Calculated properties

* AgMgAlF6 (P-31c), electrons: HSE06 with spin–orbit coupling highest power factor over relaxation time (900 K) 16 ×10¹⁰ W/(m K² s)
* Bi2Sb2Te3Se3 (No. 160): HSE06 with spin–orbit coupling undoped Seebeck coefficient (300 K) 38 μV/K, undoped Seebeck coefficient (600 K) 43 μV/K, undoped Seebeck coefficient (900 K) 29 μV/K
* GaPSe2S2 (No. 1): r²SCAN+rVV10 rms displacement at 298 K (Ga, a) 0.104 Å, rms displacement at 298 K (Ga, b) 0.105 Å, rms displacement at 298 K (Ga, c) 0.103 Å, rms displacement at 298 K (P, a) 0.096 Å, rms displacement at 298 K (P, b) 0.096 Å, rms displacement at 298 K (P, c) 0.091 Å
* Sc4CoNi2Rh (No. 166): r²SCAN with spin–orbit coupling magnetic anisotropy constant 0.0053 MJ/m³, magnetic anisotropy energy 0.0014 meV per magnetic atom
* orthorhombic LaYO3 (Pnma), Mg on Y's site, in the growth that favours it most: r²SCAN with HSE06 band edges formation energy with Fermi level at valence band top (charge +1) 1.00 eV, formation energy with Fermi level at valence band top (charge -1) 2.78 eV
* Pt6Ge2Si (No. 189): r²SCAN field gradient Vzz (Si) 0.21 ×10²¹ V/m²
* Tm2S3 (dithulium trisulfide) (No. 167): r²SCAN hole polaron mass 1.5 m_e
* LaIr2Al5 (No. 71), 193Ir Mössbauer spectrum: r²SCAN quadrupole splitting (Ir) -0.07 mm/s
* C10H14N2O3 (No. 2): r²SCAN+rVV10 shifted to the HSE06 gap Abbe number 5.4
* CaLaPd2Pt6B2 (No. 191): r²SCAN field gradient Vzz (Pt) -24.5 ×10²¹ V/m², field gradient's asymmetry (Pt) 0.54, quadrupole coupling size (B) 0.389 MHz, highest NQR line (B) 0.194 MHz
* CaNbSi2O7 (No. 5): r²SCAN rms displacement along one axis at 0 K (Ca) 0.051 Å, rms displacement along one axis at 0 K (Nb) 0.032 Å, rms displacement along one axis at 0 K (Si) 0.040 Å, rms displacement along one axis at 0 K (O) 0.057 Å
* Ce2H4S (No. 166): r²SCAN shifted to the HSE06 gap calculated onset above band gap 0.02 eV, efficiency of an ideal solar cell 0.5 μm thick by direct absorption 8.8 %
* SnO(SO4) (No. 15): r²SCAN rms displacement at 298 K (O, a) 0.101 Å, rms displacement at 298 K (O, b) 0.115 Å, rms displacement at 298 K (O, c) 0.109 Å
* SrPdIrO6 (No. 163): r²SCAN quadrupole coupling size (Ir) 197 MHz, highest NQR line (Ir) 98.4 MHz
* Mg3RhAu (No. 63), 197Au Mössbauer spectrum: r²SCAN quadrupole splitting (Au) -0.09 mm/s, field gradient Vzz (Au) -0.76 ×10²¹ V/m², field gradient's asymmetry (Au) 0.68
* ScIrGe (No. 129): r²SCAN quadrupole coupling size (Ir) 34.6 MHz, highest NQR line (Ir) 17.3 MHz
* YIrSn (Pnma), 193Ir Mössbauer spectrum: r²SCAN quadrupole splitting (Ir) 4.07 mm/s, field gradient Vzz (Ir) 25.5 ×10²¹ V/m², field gradient's asymmetry (Ir) 0.45
* Li4OsH6 (No. 167), at 300 K: r²SCAN lattice thermal conductivity (c) 4.9 W/(m K)
* KCuS (Pnma): r²SCAN with spin–orbit coupling undoped conductivity over relaxation time (a, 900 K) 2.2e-05 ×10¹⁸ per Ω m s, undoped conductivity over relaxation time (b, 900 K) 0.00026 ×10¹⁸ per Ω m s, undoped conductivity over relaxation time (c, 900 K) 3.5e-05 ×10¹⁸ per Ω m s
* NaLiHgTe2 (No. 12): r²SCAN+rVV10 field gradient Vzz (Hg) -7.08 ×10²¹ V/m², field gradient's asymmetry (Hg) 0.80, quadrupole coupling size (Hg) 66.3 MHz, highest NQR line (Hg) 36.5 MHz
* Hf3Ni2PtZn3 (No. 189): r²SCAN field gradient Vzz (Pt) 13.0 ×10²¹ V/m², field gradient's asymmetry (Pt) 0.00
* KHgNbBr6 (No. 163): r²SCAN+rVV10 field gradient Vzz (Hg) 2.76 ×10²¹ V/m², field gradient's asymmetry (Hg) 0.00
* filled skutterudite ThOs4P12, 189Os Mössbauer spectrum: r²SCAN isomer shift against a source of ¹⁸⁹Ir (Os) -0.03 mm/s, quadrupole coupling (Os) 6.72 mm/s, field gradient Vzz (Os) 9.43 ×10²¹ V/m², field gradient's asymmetry (Os) 0.00
* alpha-sodium vanadium trioxide, at 300 K: r²SCAN median lifetime (heat carriers along the best direction) 0.82 ps